{"compound": "diamond cubic Si", "space_group": "Fd-3m", "system": "Ga on Si's site next to interstitial Ni, in its lowest form at each charge", "method": "DD-r2SCAN", "relaxation volume (charge 0) [Å³]": 9.1, "slope of the formation energy with tensile biaxial strain in the (001) plane (charge 0, minimum over orientations) [meV/%]": -85, "slope of the formation energy with tensile biaxial strain in the (001) plane (charge 0, maximum over orientations) [meV/%]": -44, "slope of the formation energy with tensile strain under uniaxial stress along [110] (charge 0, minimum over orientations) [meV/%]": -53, "slope of the formation energy with tensile strain under uniaxial stress along [110] (charge 0, maximum over orientations) [meV/%]": 12}
{"compound": "tetragonal rutile stannic oxide", "system": "zinc dopant on a tin site next to an antimony dopant on a tin site, lowest-energy configuration for each charge state", "method": "HSE06 hybrid DFT", "remark": "not checked against measurements", "relaxation volume (charge 0) [Å³]": -0.8}
{"compound": "c-boron nitride", "system": "nitrogen vacancy next to a carbon dopant on a nitrogen site, in the lowest-energy configuration along its migration path", "method": "DFT (PBEsol)", "remark": "not checked against measurements", "relaxation volume (charge 0) [Å³]": 0.7}
{"compound": "monoclinic zirconium oxide", "space_group": "P2₁/c", "system": "strontium dopant on a zirconium site next to a germanium dopant on a zirconium site, lowest-energy configuration for each charge state", "method": "r2SCAN meta-GGA", "remark": "not checked against measurements", "relaxation volume (charge -2, Fermi level at the valence band top) [Å³]": 11.3, "relaxation volume (charge -2, Fermi level at the conduction band bottom) [Å³]": 11.1, "slope of the formation energy with tensile biaxial strain in the (001) plane (charge -2, Fermi level at the valence band top) [meV/%]": -112, "slope of the formation energy with tensile strain under uniaxial stress along [100] (charge -2, Fermi level at the valence band top) [meV/%]": -137}
{"compound": "ZB gallium(III) arsenide", "system": "antimony dopant on a gallium site, lowest-energy configuration for each charge state", "method": "DD-r2SCAN", "relaxation volume (charge +1, Fermi level at the valence band top) [Å³]": 18.3, "relaxation volume (charge +1, Fermi level at the conduction band bottom) [Å³]": 36.6, "slope of the formation energy with tensile biaxial strain in the (001) plane (charge +1, Fermi level at the valence band top) [meV/%]": -98, "slope of the formation energy with tensile strain under uniaxial stress along [110] (charge +1, Fermi level at the valence band top) [meV/%]": -48}
{"compound": "rhombohedral perovskite lanthanum aluminum oxide", "system": "lanthanum vacancy next to a nitrogen dopant on an oxygen site, lowest-energy configuration for each charge state", "method": "DD-r2SCAN", "remark": "rough, as the host's stress is far from linear; not checked against measurements", "relaxation volume (charge +2, Fermi level at the valence band top) [Å³]": 6.6, "relaxation volume (charge +2, Fermi level at the conduction band bottom) [Å³]": 3.9, "slope of the formation energy with tensile biaxial strain in the (001) plane (charge +2, Fermi level at the valence band top) [meV/%]": -160, "slope of the formation energy with tensile strain under uniaxial stress along [100] (charge +2, Fermi level at the valence band top, minimum over orientations) [meV/%]": -126, "slope of the formation energy with tensile strain under uniaxial stress along [100] (charge +2, Fermi level at the valence band top, maximum over orientations) [meV/%]": 22}
{"compound": "bixbyite indium sesquioxide", "system": "chromium interstitial, in the lowest-energy configuration along its migration path", "method": "HSE06 hybrid DFT", "remark": "depends on the cell's size; a rival form or path lies close; not checked against measurements", "relaxation volume (charge +3, Fermi level at the valence band top) [Å³]": 10.2, "relaxation volume (charge +3, Fermi level at the conduction band bottom) [Å³]": 28.0}
{"compound": "wurtzite gallium(III) nitride", "space_group": "P6₃mc", "system": "manganese dopant on a gallium site next to a lithium dopant on a gallium site, lowest-energy configuration for each charge state", "method": "DD-r2SCAN", "remark": "not checked against measurements", "relaxation volume (charge 0) [Å³]": -0.9, "slope of the formation energy with tensile biaxial strain in the (001) plane (charge 0) [meV/%]": 1, "slope of the formation energy with tensile strain under uniaxial stress along [100] (charge 0, minimum over orientations) [meV/%]": -2, "slope of the formation energy with tensile strain under uniaxial stress along [100] (charge 0, maximum over orientations) [meV/%]": 5}
{"compound": "ordered Hf₀.₅Zr₀.₅O₂", "space_group": "Pc", "system": "tungsten dopant on a hafnium site next to a gallium dopant on a hafnium site, ordered alloy, ground-state structure in each charge state", "method": "DD-r2SCAN", "remark": "not checked against measurements", "relaxation volume (charge 0) [Å³]": -5.3}
{"compound": "HfO2", "space_group": "Pca21", "system": "N on O's site next to Ta on Hf's site, in its lowest form at each charge", "method": "DD-r2SCAN", "remark": "not checked against measurements", "relaxation volume (charge -1, Fermi level at the valence band top) [Å³]": 1.9, "relaxation volume (charge -1, Fermi level at the conduction band bottom) [Å³]": 0.1}
{"compound": "disilicon dinitride oxide (Si₂N₂O)", "space_group": "Cmc2₁", "system": "nitrogen vacancy next to an aluminum dopant on a silicon site, lowest-energy configuration for each charge state", "method": "DD-r2SCAN", "remark": "not checked against measurements", "relaxation volume (charge 0) [Å³]": -0.4, "slope of the formation energy with tensile biaxial strain in the (001) plane (charge 0) [meV/%]": -42, "slope of the formation energy with tensile strain under uniaxial stress along [100] (charge 0) [meV/%]": -30}
{"compound": "α-Al2O3", "space_group": "R-3c", "system": "Sc on Al's site, in its lowest form at each charge", "method": "HSE06 hybrid DFT", "remark": "not checked against measurements", "relaxation volume (charge -1, Fermi level at the valence band top) [Å³]": 10.7, "relaxation volume (charge -1, Fermi level at the conduction band bottom) [Å³]": 2.4}